First-principles data

crystal; case; theory; remark; result
amorphous oxide of In and Ga in the atomic ratio 1:2; Ga atom (bonded to 4 O at 1.78 to 1.93 Å), defect-free quenched configuration #4; r²SCAN with semicore states; "such values missed their lab check; a learned potential made the glass"; gallium-71 quadrupolar coupling C_Q 21.9 MHz
gaseous TeH(NiPr2); name: (diisopropylamido)hydridotellurium; G0W0@ωB97X-D3(BJ)//ωB97X-D3(BJ); not checked against measurements; "electron binding energy of occupied level 2, numbered downward from the highest with degenerate levels taken together 8.3 eV; electron binding energy of occupied level 3, numbered downward from the highest with degenerate levels taken together 10.8 eV; electron binding energy of occupied level 4, numbered downward from the highest with degenerate levels taken together 11.6 eV; electron binding energy of occupied level 5, numbered downward from the highest with degenerate levels taken together 12.0 eV; electron binding energy of occupied level 6, numbered downward from the highest with degenerate levels taken together 12.1 eV; electron binding energy of occupied level 7, numbered downward from the highest with degenerate levels taken together 12.6 eV"
bare Nb(110); ordered monolayer of the carboxylic acid C5H10O2 (R-COOH → RCOO* + ½ H2, R = butyl), 4.34 molecules per nm², 1 per cell; rev-vdW-DF2; "this kind of calculation missed its lab check; such changes were mostly too negative; a carboxylate has bent over, and binds through its carbon too"; ΔΦ -1.23 eV
Ru(tmm)(CO)3 adsorbed on Ru(0001) precovered with 7.5 CO per nm²; 1.59 nm² cell, tmm: trimethylenemethane; rev-vdW-DF2; -; "net Bader charge of the adsorbate -0.63 e; ΔΦ (after minus before adsorption) -0.41 eV; maximum harmonic vibrational wavenumber of the adsorbate 3154 cm^-1"